{"formula": "vanadium digermanide", "sg": "I4/mmm, #139", "case": "neutral vanadium-site vacancy (v_V), 27-site supercell", "xc": "DFT (r2SCAN)", "electronic density of states near the Fermi level (within about 0.4 eV) [states/eV per atom]": 0.580}
{"formula": "Al6Ni5Pt", "sg": "Pmmm, #47", "case": "neutral Al-site vacancy (VAl) (next to 6 Al and 8 Ni), 24-site supercell", "xc": "r²SCAN+rVV10", "electronic density of states near the Fermi level (within about 0.4 eV) [states/eV per atom]": 0.488}
{"formula": "Pt2HfO6", "sg": "P-31m, #162", "case": "neutral Pt-site vacancy (VPt), 27 atoms per supercell, pure elements as reference", "xc": "r²SCAN+D3(BJ)", "ΔEf [eV]": 5.09}
{"formula": "ZnHgTe2(100) slab", "sg": "Pna21, #33", "case": "7.7 Å thick layer", "xc": "r²SCAN+rVV10", "conduction band minimum below the vacuum level [eV]": 3.86}
{"formula": "Li3VOF5", "sg": "P1", "case": "Sc substituting for V, 1 in 4", "xc": "DFT (r2SCAN)", "theoretical largest spacing between adjacent energy levels near the Fermi level [eV]": 1.906, "theoretical energy gap between occupied and unoccupied states [eV]": 0.000}
{"formula": "Cu3NiPt2", "sg": "C2/m, #12", "xc": "DFT-LDA", "remark": "doubtful: it includes the strain energy of another functional's geometry", "formation enthalpy [eV per atom]": -0.10}
{"formula": "silicon monosulfide", "sg": "Cmc21, #36", "case": "freestanding sheet, layer count 4", "xc": "MS-B86bl", "remark": "doubtful: the cells may differ in a second way, such as a distortion that only some of them made, so their differences needn't come from the stated change", "ionisation energy [eV]": 4.95}
{"formula": "BaCo2Si2", "case": "(101) film, about 11 Å thick (on the ordered crystal's own axes)", "xc": "hybrid DFT (HSE06)", "electronic density of states near the Fermi level (within about 0.2 eV) [states/eV per atom]": 0.252}
{"formula": "B1 indium arsenide", "case": "substitutional Ni on the In site (NiIn), 1 of 16 replaced", "xc": "DFT-LDA", "electronic density of states near the Fermi level (within about 0.4 eV) [states/eV per atom]": 0.514}
{"formula": "Ni3RhLa2Si4", "sg": "P-4m2, #115", "case": "neutral Si-site vacancy (VSi) (site 1 of 3), 30-site supercell", "xc": "GAM", "electronic density of states near the Fermi level (within about 0.4 eV) [states/eV per atom]": 0.694}
{"formula": "Ni3Sc3Mg2", "sg": "P63/mcm, #193", "case": "neutral antisite Sc on the Mg sublattice (ScMg), 32-site supercell", "xc": "r²SCAN+rVV10", "electronic density of states near the Fermi level (within about 0.4 eV) [states/eV per atom]": 0.783}
{"formula": "TiRhCoZn", "sg": "F-43m", "xc": "HISS", "theoretical band-gap energy [eV]": 0.00}